Task: estimate the LAK on r2SCAN geometries result for an O atom (bonded to 1 In and 2 Ga; 3.86 Å from the defect) at interstitial H (charge +1; as a hydroxyl; nearest metals Ga at 2.3 Å, Ga at 2.3 Å, Zn at 2.5 Å, In at 2.9 Å and In at 3.0 Å) in reduced-density amorphous InGaZnO4 (ρ = 5.53 g cm⁻³) (remark: such values missed their lab check; a learned potential made the glass; includes a lasting rearrangement of the glass).
Answer: electric quadrupole coupling constant C_Q of the O-17 nucleus 4.58 MHz